crystal & method & valence-band edge of the film above that of the substrate [eV] & conduction-band edge of the film above that of the substrate [eV] \\
\hline
Pmc21 ScAlN2(010) [wurtzite (10-10)] on Pca21 HfO2(100) & r²SCAN+rVV10 with HSE06 band edges & 2.05 & 0.215 \\